Computed values

| Crystal | System | Method | Remark | Core-level C 1s binding-energy shift (relative to C bonded to H and 2 C in gaseous pyridine, 1.39 and 1.39 Å from its heavy neighbours) [eV] | Initial-state part of the C 1s shift (relative to C bonded to H and 2 C in gaseous pyridine, 1.39 and 1.39 Å from its heavy neighbours) [eV] | Final-state (screening) part of the C 1s shift (relative to C bonded to H and 2 C in gaseous pyridine, 1.39 and 1.39 Å from its heavy neighbours) [eV] |
|---|---|---|---|---|---|---|
| Si(100)-(2×1), with one F on each dimer atom | C atom (in C5H5N; bonded to H and 2 C; one of 3 alike) of reacted pyridine (inserted into a surface Si-Si bond), coverage 0.85 per nm² | r²SCAN ΔSCF on r²SCAN+rVV10 geometries | not checked against measurements; other products may be lower | -0.88 | 0.83 | -1.71 |